Calculated properties

1. bare Mo(110), tricarbonyl(cycloheptatriene)molybdenum adsorbed on a full inhibitor layer of acetylacetone (enol) (bound by Hacac → C5H7O2* + ½ H2; 3.3 per nm²), less one molecule per cell,, 1.54 nm² cell: r²SCAN+rVV10 (remark: not checked against measurements) molecular adsorption energy, E(surface + molecule) − E(surface) − E(molecule) -1.63 eV
2. amorphous SiO2 with 4.1 OH per nm², bis(cyclopentadienyl)dimethylhafnium adsorbed on a full inhibitor layer of (dimethylamino)trimethylsilane (bound by SiMe3(NMe2) + H* → SiC3H9* + C2H7N; 2.8 per nm²), less one molecule per cell,, 1.45 nm² cell: optB88-vdW//r²SCAN+rVV10 (remark: not checked against measurements; one patch of a glass that a learned potential made; the slab has a lower form) molecular adsorption energy, E(surface + molecule) − E(surface) − E(molecule) -1.03 eV
3. amorphous Si3N4 with 4.3 NH2 and 4.3 NH per nm², hydridodimethylaluminium adsorbed, 1.16 nm² cell: ωB97M-V//r²SCAN+rVV10 (remark: not checked against measurements; one patch of a glass that a learned potential made; the slab has a lower form) molecular adsorption energy, E(surface + molecule) − E(surface) − E(molecule) -1.88 eV
4. bare W(110) surface, dicarbonyl(cyclopentadienyl)cobalt adsorbed, 1.13 nm² surface unit cell: rev-vdW-DF2//r²SCAN+rVV10 (remark: this method missed its lab check on desorption; the adsorbed molecule has a nearly broken bond) molecular adsorption energy, E(surface + molecule) − E(surface) − E(molecule) -4.52 eV
5. bare TiN(100), WCl5 adsorbed on a full inhibitor layer of butanethiol (bound by BuSH → C4H9S* + ½ H2; 5.6 per nm²), less one molecule per cell,, 1.78 nm² cell: optB88-vdW//r²SCAN+rVV10 (remark: not checked against measurements; its electronic state is in doubt; the reference layer relaxed to a lower form) molecular adsorption energy, E(surface + molecule) − E(surface) − E(molecule) -0.93 eV
6. amorphous Al2O3 with 7.2 OH/nm², ethanethiol adsorbed, 1.11 nm² surface unit cell: rev-vdW-DF2//r²SCAN+rVV10 (remark: not checked against measurements; one patch of a glass that a learned potential made; the slab has a lower form) molecular adsorption energy, E(surface + molecule) − E(surface) − E(molecule) -0.76 eV
7. bare Ru(0001) surface, HfCl4 adsorbed on a full inhibitor layer of hexafluoroacetylacetone (enol) (bound by Hhfac → C5HO2F6* + ½ H2; 2.5 per nm²), 1.57 nm² surface unit cell: optB88-vdW//r²SCAN+rVV10 (remark: not checked against measurements) molecular adsorption energy, E(surface + molecule) − E(surface) − E(molecule) -0.49 eV
8. amorphous HfO2 with 6.7 OH per nm², H2O adsorbed on a full inhibitor layer of ethanethiol (bound by EtSH + OH* → C2H5S* + H2O; 3.3 per nm²), 1.19 nm² cell: HSE06-D3(BJ)//r²SCAN+rVV10 (remark: r2SCAN+rVV10 missed its lab check on layers' densities and losses; one patch of a glass that a learned potential made; the reference surface relaxed to a lower form) molecular adsorption energy, E(surface + molecule) − E(surface) − E(molecule) -0.65 eV
9. bare Cu(111) surface, RuO4 adsorbed on a full inhibitor layer of aniline (bound by aniline → C6H6N* + ½ H2; 5.4 per nm²), 1.48 nm² surface unit cell: r²SCAN+rVV10 (remark: not checked against measurements) molecular adsorption energy, E(surface + molecule) − E(surface) − E(molecule) -0.63 eV
10. amorphous Ta2O5 with 4.7 OH/nm², H2O adsorbed on a full inhibitor layer of aniline (bound by aniline + OH* → C6H6N* + H2O; 3.9 per nm²), 1.27 nm² surface unit cell: HSE06-D3(BJ)//r²SCAN+rVV10 (remark: r2SCAN+rVV10 missed its lab check on layers' densities and losses; one patch of a glass that a learned potential made; the slab has a lower form) molecular adsorption energy, E(surface + molecule) − E(surface) − E(molecule) -0.78 eV